Simulation summary

With r2SCAN (our DFT code, on a learned potential's structure), we obtain for a (10-11) grain boundary in ruthenium with oxygen occupying interstitial position 2 a RA product of 0.5623 fΩ m².
With r2SCAN (CP2K, on a learned potential's structure, mesh ang: 28, transmission mesh ang: 130), we obtain for a Σ3(111) W GB with C inserted in cavity 1 a RA product of 1.889 fΩ m².
With LDA (SIESTA, on a learned potential's structure, single-ζ), we obtain for a Σ3(112) Mo GB with S inserted in cavity 1 a RA product of 1.241 fΩ m².
With r2SCAN (our DFT code, on a learned potential's structure), we obtain for the Ru (10-13) GB with C_i (site 2) + V_Ru (loose site) a RA product of 0.7302 fΩ m².
Calculations on a 2-fold supercell of the Σ3(112) tungsten grain boundary with carbon in interstice 1, boron in interstice 3 and sulfur replacing the host atom at the spacious site with LDA (CP2K, on a learned potential's structure) yield a RA product of 1.573 fΩ m².
Calculations on a vacancy-containing Ru (31-40) grain boundary (large-volume Ru site vacant) with LDA (SIESTA, on a learned potential's structure, single-ζ) yield a RA product of 0.7795 fΩ m².
Calculations on the Cu Σ13(510) grain boundary with LDA (SIESTA, unrelaxed, basis: double-ζ polarised) yield a RA product of 0.1163 fΩ m².
With LDA (SIESTA, on a learned potential's structure, basis: double-ζ polarised, transmission mesh ang: 130), we obtain for the second variant of the Σ5 (100) twist boundary in molybdenum with the compressed atom removed a RA product of 0.9107 fΩ m².
With LDA (SIESTA, unrelaxed, basis: double-ζ polarised, mesh ang: 28, transmission mesh ang: 130), we obtain for a clean Σ9(221) boundary in rhodium a RA product of 0.4 fΩ m².
Calculations on a Σ3(111) grain boundary in Cu with its roomy atom taken out and S for its tight atom, in a 3-fold cell with LDA (SIESTA, unrelaxed, basis: double-ζ polarised) yield a RA product of 0.8042 fΩ m².
Calculations on a Σ5(210) grain boundary in Cu (structure 2) with C at interstitial site 1 with LDA (CP2K, unrelaxed, minimal basis) yield a RA product of 0.4853 fΩ m².
Calculations on a Σ13(510) grain boundary in copper with one oxygen atom occupying interstice 1 and another replacing the host atom at the compressed site with LDA (CP2K, unrelaxed, minimal basis) yield a RA product of 0.8593 fΩ m².